Q: What does r²SCAN+rVV10 give for Sb2SiSe7 [P1]?
A: The cell volume per atom is 27.8 Å^3/atom.

Q: What does r²SCAN+U give for Cd$_{2}$FeOsO$_{6}$ [P2$_{1}$/c]?
A: The cell volume per atom is 11.2 Å^3/atom.

Q: What does r²SCAN+rVV10 give for Y$_{2}$BiO$_{5}$ [P$\bar{1}$]?
A: The cell volume per atom is 14.4 Å^3/atom.

Task: estimate the r2SCAN result for Sr$_{2}$CoSe$_{4}$ [Pc].
Answer: cell volume per atom 25.2 Å^3/atom